First-principles data

## TiMnCo2 in P4/mmm
r²SCAN results
optical reflectivity R at 450 nm: 58 %
optical reflectivity R at 550 nm: 57 %
optical reflectivity R at 633 nm: 54 %
optical reflectivity R at 650 nm: 53 %